{"formula": "tetragonal Ti3RhPt2", "sg": "P4/mmm", "xc": "DFT-PBEsol", "C33 [GPa]": 345.9, "C44 [GPa]": 87.97, "Voigt-Reuss-Hill Poisson ratio ν_VRH": 0.341, "aggregate compressional wave velocity V_P [km/s]": 5.160, "aggregate shear-wave velocity V_S [km/s]": 2.532, "Debye characteristic temperature from elastic data [K]": 344.8}
{"formula": "tetragonal Na2GaBO4", "sg": "I-4", "xc": "DFT-PBEsol", "C33 [GPa]": 101.9, "C44 [GPa]": 76.85, "highest zone-center phonon frequency of the computed cell [1/cm]": 855.8, "Voigt-Reuss-Hill Poisson ratio ν_VRH": 0.294, "aggregate compressional wave velocity V_P [km/s]": 6.725, "aggregate shear-wave velocity V_S [km/s]": 3.631}
{"formula": "hexagonal LaNiCu2", "sg": "P6_3/mmc", "xc": "optPBE-vdW", "C33 [GPa]": 117.9, "C44 [GPa]": 16.71, "Voigt-Reuss-Hill Poisson ratio ν_VRH": 0.382}
{"formula": "tetragonal HfZr4C4", "sg": "I4/m", "xc": "DFT-PBEsol", "C33 [GPa]": 449.6, "C44 [GPa]": 125.7, "Voigt-Reuss-Hill Poisson ratio ν_VRH": 0.207, "aggregate compressional wave velocity V_P [km/s]": 7.073, "aggregate shear-wave velocity V_S [km/s]": 4.300, "Debye characteristic temperature from elastic data [K]": 585.7}
{"formula": "tetragonal Ge5C3", "sg": "I-42m", "xc": "GFN1-xTB (tight binding)", "C33 [GPa]": 196.1, "C44 [GPa]": 86.81, "highest zone-center phonon frequency of the computed cell [1/cm]": 538.5, "Voigt-Reuss-Hill Poisson ratio ν_VRH": 0.252, "Vickers hardness (empirical model) [GPa]": 10.99, "aggregate compressional wave velocity V_P [km/s]": 6.333}
{"formula": "Y4Rh2Au", "sg": "R-3m", "xc": "DFT-PBEsol", "C33 [GPa]": 121.9, "C44 [GPa]": 42.31, "Voigt-Reuss-Hill Poisson ratio ν_VRH": 0.349, "aggregate compressional wave velocity V_P [km/s]": 4.057, "aggregate shear-wave velocity V_S [km/s]": 1.956, "Debye characteristic temperature from elastic data [K]": 231.2}
{"formula": "tetragonal ScTiO", "sg": "P4/nmm", "xc": "DFT-PBEsol", "C33 [GPa]": 231.8, "C44 [GPa]": 102.3, "Voigt-Reuss-Hill Poisson ratio ν_VRH": 0.272, "aggregate compressional wave velocity V_P [km/s]": 7.641, "aggregate shear-wave velocity V_S [km/s]": 4.278, "Debye characteristic temperature from elastic data [K]": 603.7}
{"formula": "hexagonal Hf4AuZnC2", "sg": "P-6m2", "xc": "DFT-PBEsol", "C33 [GPa]": 252.6, "C44 [GPa]": 59.39, "Voigt-Reuss-Hill Poisson ratio ν_VRH": 0.281, "aggregate compressional wave velocity V_P [km/s]": 4.393, "aggregate shear-wave velocity V_S [km/s]": 2.425, "Debye characteristic temperature from elastic data [K]": 319.4}